First-principles data

crystal	space group	case	functional	remark	result
PbZn3Se2Te2	Cm	-	DFT (PBEsol)	-	lowest zone-center optical phonon frequency (negative if imaginary) -63.93 cm-1
Cd2Sn2PSb3	C2	-	HISS	-	directionally averaged hole effective mass (harmonic mean) 0.101 m_0
AuVO3	#8	-	DFT (PBEsol)	doubtful	directionally averaged hole effective mass (harmonic mean) 1.065 m_0
RbKAuSb	#11	-	DD-RSH-CAM	-	theoretical lowest direct bandgap 1.900 eV
V3Ta2TiC6	#99	-	r2SCAN+SOC	-	formation enthalpy -0.69 eV atom⁻¹
CdBe4S2Se3	#44	ε_[010] = -3%, uniaxial	DFT (PBEsol)	-	volume 17.3 Å^3/atom
TaNbAg	#129	-	r2SCAN meta-GGA	-	intrinsic resistivity at 300 K 21.3 micro-ohm cm
YVOSe2	#12	P = 5 GPa	MACE-MPA-0 (machine-learned potential)	-	lowest zone-center optical phonon frequency (negative if imaginary) 72.78 cm-1
Pb3Zn3TeSe5	#8	-	rVV10	-	directionally averaged hole effective mass (harmonic mean) 0.356 m_0; isotropic shear modulus μ (Hill approximation) 10.94 GPa; Young's modulus (Voigt–Reuss–Hill average) 28.76 GPa; Γ-point frequency of the computational cell's topmost phonon branch 235.3 cm-1; mixing enthalpy with respect to R3m PbZnSe2 and R3m PbZnTe2 -0.243 meV/atom; ν (Hill average) 0.315
Nb3Ti2Mo4	#164	constrained to the Nb3W2Mo4 lattice	DFT (PBEsol)	-	phonon-limited in-plane resistivity ρab at 300 K 30.19 micro-ohm cm; ρph(300 K) along c 30.72 micro-ohm cm; λ 0.752; mean free path le of conduction electrons at 300 K 2.983 nm
SrCaS4	P2/c	-	DFT (PBEsol)	-	transverse acoustic velocity vT in polycrystalline form 2.502 km/s; Debye temperature from elastic constants 290.4 K
C2GeSi9	P3m1	-	HSE06 hybrid DFT	-	volume 16.9 Å^3/atom
BaSrMgTeO6	#8	-	HSE06 hybrid DFT	doubtful	theoretical lowest direct bandgap 4.297 eV; directionally averaged hole effective mass (harmonic mean) 1.183 m_0
Ga4BP5	#82	-	DFT (PBEsol)	-	transverse acoustic velocity vT in polycrystalline form 3.966 km/s; Debye temperature from elastic constants 498.7 K
TaWV2Ge2	#99	-	OFR2	-	D(E) averaged from about 0.2 eV below to about 0.2 eV above EF 0.688 states/eV per atom
SnTe2	R-3m	on the lattice of ZrTe2	r2SCAN+D3(BJ)	without LO-TO splitting	highest optical phonon frequency at Γ 185 cm-1